r²SCAN predicts that rhombohedral Ca3Sc2(SeO3)6 (#167) has an elastic modulus c11 of 105 GPa, an elastic modulus c12 of 38.2 GPa, an elastic modulus c13 of 38.4 GPa, an elastic modulus c33 of 53.2 GPa, an elastic modulus c44 of 31.7 GPa and an elastic modulus c14 of 7.2 GPa.
r2SCAN+rVV10 gives BeGeSb2 (I-42d) an elastic modulus c11 of 101 GPa, an elastic modulus c12 of 41.0 GPa, an elastic modulus c13 of 38.6 GPa, an elastic modulus c33 of 102 GPa, an elastic modulus c44 of 50.5 GPa and an elastic modulus c66 of 52.2 GPa.
r²SCAN predicts that monoclinic Ca3Au4In2 (#12) has an elastic modulus c11 of 69.0 GPa, an elastic modulus c12 of 71.4 GPa, an elastic modulus c13 of 43.0 GPa, an elastic modulus c22 of 104 GPa, an elastic modulus c23 of 55.8 GPa and an elastic modulus c33 of 79.2 GPa.
r²SCAN gives monoclinic CuScS2 (#10) an elastic modulus c46 of 8.2 GPa.
r2SCAN+U gives GdV2O4 (C2) an elastic modulus c46 of -0.2 GPa.
r2SCAN+rVV10 predicts that monoclinic Tl2Nb3Br9 (#12) has an elastic modulus c46 of -0.8 GPa.
r2SCAN+rVV10 predicts that monoclinic C12H19BiN2O4S (#7) has an elastic modulus c46 of -0.1 GPa.
r²SCAN predicts that monoclinic Ho5Re2O12 (#12) has an elastic modulus c11 of 331 GPa, an elastic modulus c12 of 110 GPa, an elastic modulus c13 of 134 GPa, an elastic modulus c22 of 354 GPa, an elastic modulus c23 of 92.7 GPa and an elastic modulus c33 of 319 GPa.
r²SCAN gives Mn2Co3IrAl2 (P-4m2) an elastic modulus c11 of 388 GPa, an elastic modulus c12 of 61.7 GPa, an elastic modulus c13 of 155 GPa, an elastic modulus c33 of 304 GPa, an elastic modulus c44 of 162 GPa and an elastic modulus c66 of 73.5 GPa.
r²SCAN gives La3Ir4Ga2 (C2/m) an elastic modulus c44 of 26.8 GPa, an elastic modulus c55 of 32.8 GPa, an elastic modulus c66 of 21.6 GPa, an elastic modulus c15 of 0.0 GPa, an elastic modulus c25 of -1.2 GPa and an elastic modulus c35 of 16.6 GPa.
r2SCAN+rVV10 predicts that Zn4MnTe5 (I-4) has an elastic modulus c11 of 73.5 GPa, an elastic modulus c12 of 35.6 GPa, an elastic modulus c13 of 40.9 GPa, an elastic modulus c33 of 68.6 GPa, an elastic modulus c44 of 28.9 GPa and an elastic modulus c66 of 23.6 GPa.
r²SCAN predicts that tetragonal CaMnRuAs2 (#119) has an elastic modulus c11 of 146 GPa, an elastic modulus c12 of 58.5 GPa, an elastic modulus c13 of 56.9 GPa, an elastic modulus c33 of 71.2 GPa, an elastic modulus c44 of 20.5 GPa and an elastic modulus c66 of 50.1 GPa.
r2SCAN+rVV10 gives triclinic C10H8CoN8O2 (#2) an elastic modulus c45 of -0.6 GPa, an elastic modulus c46 of 1.0 GPa and an elastic modulus c56 of 1.5 GPa.
r²SCAN predicts that monoclinic La4CNF2 (#10) has an elastic modulus c44 of 53.3 GPa, an elastic modulus c55 of 52.6 GPa, an elastic modulus c66 of 51.3 GPa, an elastic modulus c15 of -15.2 GPa, an elastic modulus c25 of 14.7 GPa and an elastic modulus c35 of 0.0 GPa.
r2SCAN+rVV10 gives monoclinic C14H9Cu2N5S2 (#4) an elastic modulus c11 of 55.0 GPa, an elastic modulus c12 of 24.4 GPa, an elastic modulus c13 of 16.9 GPa, an elastic modulus c22 of 27.7 GPa, an elastic modulus c23 of 13.8 GPa and an elastic modulus c33 of 39.9 GPa.
r2SCAN+rVV10 predicts that monoclinic CrPSeS3 (#12) has an elastic modulus c44 of 9.3 GPa, an elastic modulus c55 of 10.1 GPa, an elastic modulus c66 of 51.4 GPa, an elastic modulus c15 of 2.3 GPa, an elastic modulus c25 of 4.0 GPa and an elastic modulus c35 of -1.9 GPa.
r²SCAN predicts that Nd3Tl5 (Cmcm) has an elastic modulus c44 of 20.4 GPa, an elastic modulus c55 of 26.1 GPa and an elastic modulus c66 of 26.3 GPa.
r2SCAN+U gives triclinic BiMnO(PO4) (#2) an elastic modulus c44 of 40.7 GPa, an elastic modulus c55 of 38.5 GPa, an elastic modulus c66 of 33.9 GPa, an elastic modulus c14 of 5.3 GPa, an elastic modulus c15 of -3.3 GPa and an elastic modulus c16 of 14.2 GPa.
r²SCAN gives tetragonal Sr5Mg4Ga4 (#87) an elastic modulus c11 of 39.2 GPa, an elastic modulus c12 of 28.0 GPa, an elastic modulus c13 of 24.3 GPa, an elastic modulus c33 of 58.0 GPa, an elastic modulus c44 of 25.4 GPa and an elastic modulus c66 of 23.3 GPa.
r2SCAN+rVV10 predicts that monoclinic IrSbS4 (#12) has an elastic modulus c11 of 45.2 GPa, an elastic modulus c12 of 16.7 GPa, an elastic modulus c13 of 41.2 GPa, an elastic modulus c22 of 186 GPa, an elastic modulus c23 of 43.1 GPa and an elastic modulus c33 of 126 GPa.
r2SCAN+U gives beta-BaV2(P2O7)2 an elastic modulus c45 of 1.5 GPa, an elastic modulus c46 of -1.2 GPa and an elastic modulus c56 of -2.1 GPa.
r²SCAN predicts that Ta2V3W (R-3m) has an elastic modulus c11 of 345 GPa, an elastic modulus c12 of 167 GPa, an elastic modulus c13 of 171 GPa, an elastic modulus c33 of 368 GPa, an elastic modulus c44 of 97.5 GPa and an elastic modulus c14 of 6.7 GPa.
r2SCAN+rVV10 predicts that triclinic C16H11AgF2N3O2P (#2) has an elastic modulus c44 of 8.4 GPa, an elastic modulus c55 of 25.7 GPa, an elastic modulus c66 of 4.8 GPa, an elastic modulus c14 of -4.0 GPa, an elastic modulus c15 of -8.1 GPa and an elastic modulus c16 of 1.5 GPa.
r²SCAN predicts that cubic Cs4Au3 (#220) has an elastic modulus c11 of 21.0 GPa, an elastic modulus c12 of 5.6 GPa and an elastic modulus c44 of 3.7 GPa.
r²SCAN gives Sc7Al (Fm-3m) an elastic modulus c11 of 81.3 GPa, an elastic modulus c12 of 48.1 GPa and an elastic modulus c44 of 54.1 GPa.
r²SCAN gives orthorhombic Mn2Co3Ga (#65) an elastic modulus c44 of 135 GPa, an elastic modulus c55 of 151 GPa and an elastic modulus c66 of 59.6 GPa.
r²SCAN predicts that cubic Co2Zn3Si (#227) has an elastic modulus c11 of 268 GPa, an elastic modulus c12 of 97.7 GPa and an elastic modulus c44 of 85.5 GPa.
r²SCAN gives monoclinic InIrO4 (#14) an elastic modulus c11 of 271 GPa, an elastic modulus c12 of 167 GPa, an elastic modulus c13 of 149 GPa, an elastic modulus c22 of 256 GPa, an elastic modulus c23 of 185 GPa and an elastic modulus c33 of 373 GPa.
r²SCAN predicts that Lu4(Te4O10)(SO4)4 (P-1) has an elastic modulus c24 of -1.6 GPa, an elastic modulus c25 of -4.1 GPa, an elastic modulus c26 of 14.4 GPa, an elastic modulus c34 of -8.3 GPa, an elastic modulus c35 of -5.4 GPa and an elastic modulus c36 of 9.2 GPa.
r²SCAN predicts that Ag2ScF6 (Pnnm) has an elastic modulus c11 of 26.6 GPa, an elastic modulus c12 of 22.8 GPa, an elastic modulus c13 of 39.8 GPa, an elastic modulus c22 of 65.9 GPa, an elastic modulus c23 of 39.0 GPa and an elastic modulus c33 of 98.9 GPa.
r²SCAN predicts that orthorhombic Sc6MnGa5 (#71) has an elastic modulus c11 of 155 GPa, an elastic modulus c12 of 78.4 GPa, an elastic modulus c13 of 13.4 GPa, an elastic modulus c22 of 92.4 GPa, an elastic modulus c23 of 67.8 GPa and an elastic modulus c33 of 152 GPa.
r²SCAN predicts that rhombohedral Y3Rh8Pt (#166) has an elastic modulus c11 of 295 GPa, an elastic modulus c12 of 142 GPa, an elastic modulus c13 of 114 GPa, an elastic modulus c33 of 309 GPa, an elastic modulus c44 of 49.1 GPa and an elastic modulus c14 of 15.8 GPa.